| compound | system | method | remark | result |
|---|---|---|---|---|
| clean Pt(111) | MoO2Cl2 adsorbed on a full inhibitor layer of aniline (bound by aniline → aniline*; 1.8 per nm²), less one molecule per cell,, in-plane cell area 1.67 nm² | optB88-vdW//r2SCAN+rVV10 | not checked against measurements | molecular adsorption energy (negative if bound) -1.75 eV |
| gaseous TaF4(NHtBu) | name: (tert-butylamido)tetrafluorotantalum | ωB97M-V//ωB97X-D3(BJ) | not checked against measurements | vertical ionization energy 10.09 eV; vertical electron affinity 0.40 eV; adiabatic electron affinity 0.90 eV; anion vertical detachment energy 1.61 eV |
| HN(CH$_3$)$_2$* → N(CH$_3$)$_2$* + H* on the Si-terminated NiSi$_2$(111) surface | - | r2SCAN+rVV10//rev-vdW-DF2 | not checked against measurements | reaction energy (each species adsorbed separately) -0.18 eV |
| OSG (SiCOH) with two methyl groups per three Si atoms (modeled as Si$_{27}$C$_{18}$O$_{45}$H$_{54}$) | one CO2 molecule, min.-energy site, 1 cell, d(center–nearest atom) = 2.52 Å in pristine glass, min. contact d(O···H) = 2.55 Å | r2SCAN on r2SCAN+rVV10 geometries | not checked against measurements; the glass is a bond-switching model | solution energy (from the free gas, negative if bound) -0.08 eV |
| h-boron nitride | Re$_{B}$ | DD-RSH-CAM | spin-orbit coupling matters here, and is left out; less sure for a partly filled d or f shell | transition level above valence band (+2/+1) 1.69 eV; transition level below conduction band (+2/+1) 5.04 eV; transition level above valence band (+1/0) 3.02 eV; transition level below conduction band (+1/0) 3.71 eV; transition level above valence band (0/-1) 4.71 eV; transition level below conduction band (0/-1) 2.02 eV |
| the reaction C2H5* → C2H4* + H* on Ir(211) | - | RPBE//rev-vdW-DF2 | not checked against measurements | reaction energy (each species adsorbed separately) -0.59 eV |
| dissociative electron attachment to gas-phase TaO(OH) forming OH⁻ and TaO | - | ωB97M-V//ωB97X-D3(BJ) | not checked against measurements; spin-contaminated | thermochemical threshold energy at 0 K 3.29 eV |
| amorphous In-Zn oxide (In:Zn = 1:5) | Zn atom (bonded to 5 O at 1.96 to 2.39 Å), defect-free, quenched sample 2 | r2SCAN with semicore states | such values missed their lab check; a learned potential made the glass; the sign means little, as η is near 1 | quadrupole coupling C_Q of ⁶⁷Zn -14.6 MHz |
| amorphous Si$_3$N$_4$, surface groups: 4.3 NH$_2$/nm² + 4.3 NH/nm² | reaction [C2H3O2]* + HfCpCl3 → Cl* + [C2H3O2]Hf(C5H5)Cl2 (HfCpCl3 = trichloro(cyclopentadienyl)hafnium) at a full inhibitor layer of acetic acid (bound by AcOH + NH2* → C2H3O2* + NH3; 4.3 per nm²), less one molecule per cell,, in-plane cell area 1.16 nm², pressure of the gas 10 Pa | transition-state theory on optB88-vdW//r2SCAN+rVV10 | not checked against measurements; its edge-sharing tetrahedra may be unusually reactive; one patch of a glass that a learned potential made; the slab has a lower form; with estimated vibrations | log10 of the net rate per site in s⁻¹, ignoring competing reactions (150 °C) -11.0; log10 of the net rate per site in s⁻¹, ignoring competing reactions (250 °C) -7.5; log10 of the net rate per site in s⁻¹, ignoring competing reactions (350 °C) -6.7 |
| Pca2_1 ZrO$_2$ (101) slab in vacuum (12 cation layers) | polar axis along c, 3 H$_2$O adsorbed on each surface and 1 H⁺ transferred from the positive to the negative surface per 37 Å² cell | LDA on r2SCAN+rVV10 geometries | not checked against measurements; sensitive to the arrangement of H | vacuum level at the polarization's positive face minus that at its negative face 0.08 eV |
| intralayer Co interstitial in free-standing monolayer 2H-MoTe$_2$ | - | dielectric-dependent range-separated hybrid r2SCAN | such values missed their lab check | transition level above valence band (+2/+1) -0.17 eV; transition level below conduction band (+2/+1) 2.07 eV; transition level relative to the vacuum level (+2/+1) -5.57 eV; transition level above valence band (+1/0) 0.49 eV; transition level below conduction band (+1/0) 1.42 eV; transition level relative to the vacuum level (+1/0) -4.91 eV |
| GaN in the flat-layer P6_3/mmc-type hexagonal structure (planarity imposed), with Ca on 4.17% and Ta on 2.08% of cation sites | fully relaxed, single Ga$_{45}$Ca$_2$TaN$_{48}$ SQS | DFT-LDA | the same calculation in HSE06 missed its lab check | calculated band gap (counting any defect levels) 1.58 eV |